formula & system & method & remark & lower limit of log10 of the uptake rate on oxidised Cu over that on SiO$_{2}$ at 150 °C & lower limit of log10 of the uptake rate on oxidised Cu over that on SiO$_{2}$ at 250 °C & upper estimate of the log10 relative uptake rate, surface-oxidized Cu versus SiO$_{2}$, at 150 °C & upper estimate of the log10 relative uptake rate, surface-oxidized Cu versus SiO$_{2}$, at 250 °C \\
\hline
Cu2O(100) with 5.6 bridging OH per nm² (a model of copper's native oxide) versus amorphous SiO2 with 4.1 OH per nm² & initial uptake of bis(cyclopentadienyl)dihydridomolybdenum with no inhibitor, precursor at 10 Pa & transition-state theory on optB88-vdW//r2SCAN+rVV10 (no better than guessing on published processes) & r2SCAN+rVV10 missed its lab check on sticking probabilities; first steps on ideal surfaces, not a film's selectivity; one patch of a glass that a learned potential made; the limits are for a further step that takes 1 s or no time; the slab has a lower form; this approach missed its lab check on selectivity; uptake on SiO2 may be too high; uptake on oxidised Cu may be too low & -13.2 & -10.5 & -10.3 & -8.4 \\